Task: estimate the hybrid DFT (HSE06) result for the (01-12) AuInO₂ surface (R-3m, no. 166) (outermost layer O, subsurface AuIn, from the bulk band edges).
Answer: IP 5.56 eV

Q: What does DFT (r2SCAN) give for the (100) LiCa₂C₃H surface (P4/mbm, no. 127) (outermost layer Ca, subsurface C, from the bulk band edges)?
A: The IP is 1.86 eV.

Q: What does hybrid DFT (HSE06) give for the (110) spinel magnesium gallate surface (Fd-3m, no. 227) (outermost layer half a layer of O, subsurface half a layer of Ga, half a layer of O and MgGaO₂, from the bulk band edges)?
A: The IP is 8.29 eV.

Task: estimate the DFT (r2SCAN) result for the (01-12) Ba₃Sc₄O₉ surface (R-3, no. 148) (outermost layer BaO, subsurface O, from the bulk band edges).
Answer: IP 4.27 eV